La₂Ir in Pnma; r2SCAN; real part of the dielectric function at 633 nm 3.9; dielectric loss factor ε″ at 633 nm wavelength 14
ThCoSn in P6̄2m; r2SCAN; mean net atomic charge of Th from Bader analysis 1.45 e; mean net atomic charge of Co from Bader analysis -0.95 e; mean net atomic charge of Sn from Bader analysis -0.51 e
Sr2Au4Ga3Ge in P-4m2; r2SCAN; Ge 4s electron count per atom (filled states) 1.6; DOS-weighted average of E − EF over occupied Ge 4s states -8.48 eV; Ge 4p electron count per atom (filled states) 3.1; DOS-weighted average of E − EF over occupied Ge 4p states -3.23 eV
Ti₂Pd₃Al in Cmmm; r2SCAN; Ti 3d electron count per atom (filled states) 2.8; DOS-weighted average of E − EF over occupied Ti 3d states -1.97 eV; Pd 4d electron count per atom (filled states) 9.2; DOS-weighted average of E − EF over occupied Pd 4d states -4.04 eV; Al 3p electron count per atom (filled states) 2.4; DOS-weighted average of E − EF over occupied Al 3p states -3.95 eV
RbKAu₂Te₂ in P3̄m1; r2SCAN+rVV10; color coordinate L* 55; CIELAB a* 1; b* coordinate in CIELAB colour space -4; CIE 1976 a,b chroma 4
BaNi₄As₂ in Cmmm; r2SCAN; magnitude of the As quadrupole coupling constant 1.15 MHz; highest NQR transition frequency for As 0.631 MHz
SrYPt₄ in F4̄3m; r2SCAN; elastic stiffness C11 215 GPa; elastic stiffness C12 123 GPa; elastic stiffness C44 69.6 GPa
Nb₆VIn in Pm3̄; r2SCAN; B0 166 GPa